pristine MgO(100), surface Mg atom (bonded to 5 O; 2.2 Å below the adsorbate-free surface's top heavy atom) beside intact adsorbed SiHCl3, surface coverage 0.71 nm⁻² by HSE06 ΔSCF on r²SCAN+rVV10 geometries (remark: its lab check passed, but had no case like this; a bond of the surface opens) → XPS chemical shift of Mg 2p3/2 from the substrate component 0.48 eV
pristine anatase TiO2(101), Mg atom (bonded to 2 C, and to 2 O of the surface) of intact adsorbed MgCp2, surface coverage 0.86 nm⁻² by PBEsol ΔSCF on r²SCAN+rVV10 geometries (remark: not checked against measurements; partly dissociated, with a bond stretched by over 18%) → core-level Mg 2p3/2 binding-energy shift relative to Mg bonded to 10 C in gaseous MgCp2 -0.99 eV
bare Pd(111) surface, Mg atom (in C5H5Mg; bonded to 5 C, and to 3 Pd of the surface) of reacted MgCp2 (split into C5H5Mg (on Pd) and C5H5 (on Pd)), surface coverage 0.95 nm⁻² by RPBE ΔSCF on r²SCAN+rVV10 geometries (remark: not checked against measurements; other products may be lower) → core-level Mg 2p3/2 binding-energy shift (relative to Mg bonded to 10 C in gaseous MgCp2, after adding the adsorbate-free surface's work function) -2.07 eV
hydroxylated monoclinic ZrO2 (-111) facet with 4.5 μ-OH groups per nm², Mg atom (bonded to 5 C, and to 2 O of the surface) of intact adsorbed MgCp2, surface coverage 0.75 nm⁻² by HSE06 ΔSCF on r²SCAN+rVV10 geometries (remark: not checked against measurements; partly dissociated, with a bond stretched by over 18%; a bond of the surface opens) → core-level Mg 2p3/2 binding-energy shift relative to Mg bonded to 10 C in gaseous MgCp2 -1.75 eV